First-principles data

crystal	symmetry	system	functional	remark	result
CaIrO3	Cmcm	at 12 GPa	GGA-PBEsol	doubtful	D(E) averaged from about 0.2 eV below to about 0.2 eV above E_F 0.599 states/eV per atom; max. atomic spin moment m_s 0.177 μB
Ba2ZrTiO6	Fm-3m	-	GGA-PBE	-	calculated minimum direct energy gap 2.327 eV